Computed values

With PET-MAD-S 1.6 (machine-learned potential), we obtain for AgRb2F3 in Immm (remark: without LO-TO splitting) a highest zone-center phonon of 245 cm⁻¹.

With SevenNet-l3i5 (machine-learned potential), we obtain for MgSrAsO4F in C2/c (remark: without LO-TO splitting) a highest zone-center phonon of 794 cm⁻¹.

Calculations on HgCd3STe3 in P3m1 (-1.5% uniaxial deformation along [11-20], cell otherwise fixed) with PET-MAD-S 1.6 (machine-learned potential) (remark: without LO-TO splitting) yield a highest zone-center phonon of 266 cm⁻¹.

Calculations on ordered In0.75Ga0.25Se in R3m with r2SCAN+D3(BJ) (remark: without LO-TO splitting) yield a highest zone-center phonon of 262 cm⁻¹.

Calculations on Mo5Ta in C2/m with PBEsol (remark: without LO-TO splitting) yield a highest zone-center phonon of 263 cm⁻¹.

With r2SCAN, we obtain for ordered HgSe0.75Te0.25 in P3m1 (remark: without LO-TO splitting) a highest zone-center phonon of 172 cm⁻¹.

With PBEsol, we obtain for Ti2SnCGe2 in I-4m2 (remark: without LO-TO splitting) a highest zone-center phonon of 622 cm⁻¹.

With HSE12s, we obtain for L10 PtV (remark: without LO-TO splitting) a highest zone-center phonon of 248 cm⁻¹.

With PBEsol, we obtain for Al6PAs5 in C222 (+0.75% (001) biaxial strain) (remark: without LO-TO splitting) a highest zone-center phonon of 411 cm⁻¹.

Calculations on CaMnF6 in R-3 (+0.5% biaxial strain in the (0001) plane) with HSE06 (remark: without LO-TO splitting) yield a highest zone-center phonon of 654 cm⁻¹.

With r2SCAN, we obtain for Al4P2AsSb in R3m (external pressure of 8 GPa) (remark: without LO-TO splitting) a highest zone-center phonon of 480 cm⁻¹.

Calculations on SnTaSe2 in P-6m2 (-2.25% uniaxial deformation along [1-100], cell otherwise fixed) with r2SCAN (remark: without LO-TO splitting) yield a highest zone-center phonon of 284 cm⁻¹.

With HSE06, we obtain for GaAlIn2As2Sb2 in Pm (remark: without LO-TO splitting) a highest zone-center phonon of 335 cm⁻¹.

With PET-MAD-S 1.6 (machine-learned potential), we obtain for Hf2GaSb3 in P-4m2 (at 4.5 GPa) (remark: without LO-TO splitting) a highest zone-center phonon of 202 cm⁻¹.

With PBEsol, we obtain for AgSrSb in P-6m2 (remark: without LO-TO splitting) a highest zone-center phonon of 172 cm⁻¹.

With r2SCAN, we obtain for AgCu3 in Cmmm (remark: without LO-TO splitting) a highest zone-center phonon of 246 cm⁻¹.

With PBEsol, we obtain for ZnCoRe2 in P4mm (same cell size and shape as Mn2CoZn) (remark: without LO-TO splitting) a highest zone-center phonon of 330 cm⁻¹.

With PBEsol, we obtain for Cu3GeN in Pm-3m (remark: without LO-TO splitting) a highest zone-center phonon of 483 cm⁻¹.

With r2SCAN, we obtain for ordered CdS0.5Te0.5 in Pmn2_1 (external pressure of 1 GPa) (remark: without LO-TO splitting) a highest zone-center phonon of 275 cm⁻¹.

Calculations on Sc2Zr2FeRuCo2 in I4mm (-1.2% biaxial strain in the (001) plane) with r2SCAN (remark: without LO-TO splitting) yield a highest zone-center phonon of 307 cm⁻¹.

With PBEsol, we obtain for WPt3Zn2 in P4/mmm (remark: without LO-TO splitting) a highest zone-center phonon of 209 cm⁻¹.

Calculations on MoTa2Se4Te2 in P3m1 (-2.4% uniaxial strain parallel to [11-20]) with r2SCAN+rVV10 (remark: without LO-TO splitting) yield a highest zone-center phonon of 293 cm⁻¹.

Calculations on Sr2Li2PAs in P-6m2 with PBEsol (remark: without LO-TO splitting) yield a highest zone-center phonon of 412 cm⁻¹.

Calculations on NiMoHfSi2 in I-4m2 (same cell size and shape as HfCoNiSi2) with r2SCAN (remark: without LO-TO splitting) yield a highest zone-center phonon of 629 cm⁻¹.